Simulation summary

At the HSE06-D3(BJ)//r2SCAN+rVV10 with a ωB97M-V cluster correction level, the reaction In-O-H* + GaMe3 → In-O-GaMe2* + CH4 (next cycle's ligand exchange; following O-H* + InMe3 → O-InMe2* + CH4 and then O-InMe2* + H2O → O-InMe(OH)* + CH4 and then O-InMe(OH)* + H2O → O-In(OH)2* + CH4; the grafted In is bonded to one O and one OH of the surface) on α-cristobalite SiO2(101) with 4.9 single silanols per nm² (1.63 nm² cell) (remark: r2SCAN+rVV10 missed its lab check on barriers; a barrierless path may exist; a higher saddle may lie on the way; the saddle covers only a later part of the step; the saddle covers only part of the step; the starting surface has a lower form) shows a reverse barrier from the adsorbed products of 1.22 eV.

According to DFT-r2SCAN, an O atom (bonded to 3 In; 3.85 Å from the defect) at interstitial H (charge -1; as H on metal; nearest metals In at 1.8 Å, In at 2.1 Å, In at 2.3 Å, In at 2.8 Å and In at 3.5 Å) in amorphous indium-gallium oxide (3:1 In:Ga) (remark: such values missed their lab check; a learned potential made the glass; usually not the lowest form at this charge) has a ¹⁷O quadrupolar coupling constant C_Q of 5.01 MHz and an electric-field-gradient (EFG) asymmetry η of 0.27.

According to r2SCAN on HSE06 geometries, Zn on Al's site next to Zr on Al's site in α-Al2O3 (space group R-3c) (charge -1, spin 1/2, about C1 symmetry, nucleus: O with 2 Al at 1.78 to 1.88 Å, 1 Zn at 1.95 Å and 1 Zr at 2.14 Å, 2.14 Å from the atom with the most spin) has a ¹⁷O NQCC of 2.38 MHz and an atomic spin population (Voronoi partitioning) of 0.040 electrons.

According to PW6B95-D3(BJ)//ωB97X-D3(BJ), the gas-phase protolysis SiH(N(CH3)2)3 + HCOOH → Si(N(CH3)2)3(OCHO) + H2 (remark: the same calculation in ωB97M-V missed its lab check on activation energies) has a ΔH‡(298 K) relative to separated reactants on the singlet surface of 102.1 kJ mol⁻¹.

According to harmonic transition-state theory on optB88-vdW//rev-vdW-DF2, the surface dissociation step Al(CH3)F2* + * → Al(CH3)F* + F* on Al/Ru-terminated RuAl(110) (remark: the same calculation in rev-vdW-DF2 missed its lab check on barriers) has a decadic logarithm of the forward rate coefficient in s⁻¹ at 200 °C of 7.8, a decadic logarithm of the forward rate coefficient in s⁻¹ at 300 °C of 8.9, a decadic logarithm of the forward rate coefficient in s⁻¹ at 400 °C of 9.5, a 300 °C reverse rate constant per site at unit coverages, log10(k/s⁻¹) of 13.0 and a reactive sticking coefficient at 300 °C (log10) of 0.0.

At the LAK on r2SCAN geometries level, a Ga atom (bonded to 5 O at 1.88 to 2.02 Å) in amorphous Ga2O3 (defect-free, quenched sample 8) (remark: such values missed their lab check; a learned potential made the glass; the sign means little, as η is near 1) shows a C_Q (e²qQ/h) of ⁷¹Ga of 12.5 MHz.

At the r2SCAN on HSE06 geometries level, a F-on-O substitution next to a La-on-Hf substitution in m-HfO2 (charge -1, spin 1/2, on the O site with 3 Hf at a mean 2.08 Å, about C1 symmetry, nucleus: F with 2 Hf at 2.12 to 2.20 Å, 1 La at 2.34 Å and 1 O at 2.42 Å, part of the defect, 2.12 Å from the atom with the most spin) (remark: this charge is never the stable one; in a test radical the isotropic part was over 25% off the all-electron value) shows a ¹⁹F isotropic hyperfine interaction A_iso of 18.5 MHz and a ¹⁹F axial hyperfine parameter (A∥ − a_iso)/2 of 6.15 MHz.

According to LAK on r2SCAN geometries, a Ga atom (bonded to 4 O; 3.74 Å from the defect) at an O vacancy holding one H (charge +1; as H on metal; the missing O was bonded to 4 Zn; nearest metals Zn at 1.9 Å, Zn at 1.9 Å, Zn at 1.9 Å, Zn at 2.2 Å and Ga at 3.4 Å) in amorphous In-Ga-Zn oxide (In:Ga:Zn = 5:1:6) (remark: such values missed their lab check; a learned potential made the glass) has a C_Q (e²qQ/h) of ⁷¹Ga of -9.6 MHz.

At the rev-vdW-DF2 level, a heterobilayer of PtSSe over ZrS2, stacked AbC AcB, with atomic planes Se, Pt, S from the bottom up in the upper layer (registry given bottom first, anions in caps, strained to a shared lattice constant a) (remark: not checked against measurements) shows a valence band edge referenced to the upper vacuum level of -6.568 eV and a conduction band edge with respect to the vacuum level above the slab of -6.191 eV.

At the PBEsol on r2SCAN+rVV10 geometries level, the Sr5Ti4O13 member of the Ruddlesden-Popper homologous series ((001) film clamped to the lattice of LaNiO3, space group Ccce, the ideal Ruddlesden-Popper cell's axes a ≤ b) (remark: this method missed its lab check) shows an optical relative permittivity parallel to a of 5.93, an ε^∞_bb of 5.93 and an ε∞ (E ∥ c) of 5.59.

At the LDA on r2SCAN+rVV10 geometries level, a shorted FeCAP made of (001)-oriented Pca21 Hf0.5Zr0.5O2 and (100)-oriented, oxygen-terminated RuO2 electrodes (8 cation planes thick, ordered alloy, rutile RuO2 strained to fit the film, abrupt single-domain model, polarization counted from cubic fluorite, with 1/2 O added and 1/2 H added for each outermost cation at its top interface, polarized toward the top interface) (remark: the same calculation in HSE06 missed its lab check; sensitive to spin) shows an electron barrier height for polarization directed away from the interface of 3.18 eV, an n-type Schottky barrier with polarisation pointing towards the interface of 3.30 eV, a hole injection barrier at the electrode from which the polarization points away of 0.86 eV and a hole barrier height for polarization directed toward the interface of 0.74 eV.

According to ωB97M-V/SMD//B3LYP-D4, the transition state in the aqueous cleavage of the Si-Ge bond of SiH2(GeH3)-GeH3 (a cluster model of SiGe) by water (1 further explicit water, in pure water, direct path with no adduct; at this point: Si-O forms, Si-Ge breaks and H transfer) has a Wiberg bond order (WBO) of the silicon–germanium bond to the leaving group of 0.31, a net atomic charge of the silicon centre from intrinsic atomic orbitals of 0.74 e, a leaving Ge atom charge (IAO) of -0.28 e and a Wiberg bond order (WBO) of the forming silicon–oxygen bond of 0.55.